First-principles data

formula  symmetry  system  theory  remark  bulk modulus B_0 [GPa]  experiment
Co9NiTa2  P4/mmm  -  DFT (PBEsol)  -  247  -
IrOPb6  P-31m  -  r2SCAN meta-GGA  -  43  -
ordered LuIn0.5Ga0.5CO  P3m1  -  r2SCAN meta-GGA  -  155  -
CoIn8Sc2  P4/mmm  -  MACE-MPA-0 (machine-learned potential)  -  65  -
Pd4TaW  P4/mmm  -  SG4  -  225  -
Co2FeMn2Pt  P4mm  -  MACE-MPA-0 (machine-learned potential)  -  182  -
SrNbNO2  I4/mcm  -  PET-MAD-S 1.6 (machine-learned potential)  -  168  -
Mg4ZnS5  R3m  -  DFT (PBEsol)  -  62  -
HfAgGe2  P4/nmm  -  PET-MAD-S 1.6 (machine-learned potential)  -  117  -
CGeSi4Sn2  P1  -  PET-OMAD-S (machine-learned potential)  doubtful: it relaxed to a cell whose proportions differ from the given one's by over 8%  61  -
H-phase AlCTi2  -  -  r2SCAN meta-GGA  -  147  bulk modulus 139.6 GPa (polycrystal, 298 K, resonant ultrasound spectroscopy)
Ir7Hg  Fm-3m  -  DFT (PBEsol)  -  338  -
Co4Sc3V  R-3m  -  SevenNet-0 (machine-learned potential)  -  151  -
Sc6Co2Ru3  Immm  -  DFT (PBEsol)  -  124  -
Ti2TaNbCo12  P4/mmm  -  SevenNet-0 (machine-learned potential)  -  196  -
Co3Ta  Pmmn  -  r2SCAN meta-GGA  -  215  -
InMgNiRh  F-43m  -  r2SCAN meta-GGA  -  139  -
Fe2MnTa3  P4/mmm  -  DFT (PBEsol)  -  247  -
Ni3Rh5  Cmmm  -  MACE-MPA-0 (machine-learned potential)  -  232  -
BaCs2S4Zn2  C2/m  -  DFT (PBEsol)  -  21  -
ordered Mg0.4Cd0.6S  I-4m2  constrained to the Mg2Cd3Se5 lattice  CHGNet 0.3.0 (machine-learned potential)  -  31  -
AsBGa2P2  I-4m2  constrained to the Al2BP2As lattice  PET-OMat-S (machine-learned potential)  -  88  -
AgAs2In3Te2  P-4m2  -  PET-OMat-S (machine-learned potential)  -  41  -
Ga4In3N7  R3m  -  DFT (PBEsol)  -  158  -